{"compound": "a single Au adatom at an A step (with a square microfacet) of Rh(111)", "method": "RPBE", "energy at the lower step edge relative to the terrace [eV]": -0.537}
{"compound": "beta-Ga2O3", "system": "complex formed by a chlorine-for-oxygen substitution and a sulfur-for-oxygen substitution, charge +1, on the O site with 3 Ga at 1.84 to 1.94 Å, atom: Cl with 3 Ga at 2.26 to 2.47 Å and 3 O at 2.82 to 2.91 Å, part of the defect", "method": "HSE06 ΔSCF on r2SCAN geometries", "remark": "such values missed their lab check, which had only other elements", "Cl 2p core-level shift with respect to Cl_O in the +1 charge state [eV]": -0.08}